DFT results

the gas-phase dissociative ionization e⁻ + ZrF2Cl → ZrFCl + F⁺ + 2 e⁻; B2GP-PLYP-D3(BJ)//ωB97X-D3(BJ) (remark: not checked against measurements); minimum energy thermochemically required for the reaction at 0 K 24.27 eV
the gas-phase dissociative ionization e⁻ + HfEtCl2 → HfEtCl + Cl⁺ + 2 e⁻; PBE0-D3(BJ)//ωB97X-D3(BJ) (remark: not checked against measurements; the spin-orbit correction may lower a closed shell slightly too much); minimum energy thermochemically required for the reaction at 0 K 18.31 eV
gas-phase dissociative ionization e⁻ + GeMeF → GeMe⁺ + F + 2 e⁻; r2SCAN-D4//ωB97X-D3(BJ) (remark: not checked against measurements); minimum energy thermochemically required for the reaction at 0 K 12.56 eV
dissociative (e,2e) reaction of gas-phase AlCl yielding Al⁺ and atomic Cl; PBE0-D3(BJ)//ωB97X-D3(BJ) (remark: not checked against measurements); minimum energy thermochemically required for the reaction at 0 K 11.19 eV
dissociation of an isolated TeOF2 molecule into TeOF and F⁻ upon capture of a free electron; B2GP-PLYP-D3(BJ)//ωB97X-D3(BJ) (remark: not checked against measurements); minimum energy thermochemically required for the reaction at 0 K 0.72 eV
formation of the CoCl2⁺/H⁻ ion pair in electron collisions with free CoHCl2 molecules; CCSD(T)//ωB97X-D3(BJ) (remark: not checked against measurements; spin-contaminated); minimum energy thermochemically required for the reaction at 0 K 11.13 eV
gas-phase dissociative electron attachment e⁻ + Mo(NtBu)2(OH)2 → Mo(NtBu)2(OH)⁻ + OH; PBE0-D3(BJ)//ωB97X-D3(BJ) (remark: not checked against measurements); minimum energy thermochemically required for the reaction at 0 K 3.11 eV
gas-phase dissociative electron attachment e⁻ + GaMe3(SMe2) → GaMe2(SMe2) + CH3⁻; B2GP-PLYP-D3(BJ)//ωB97X-D3(BJ) (remark: not checked against measurements); minimum energy thermochemically required for the reaction at 0 K 3.29 eV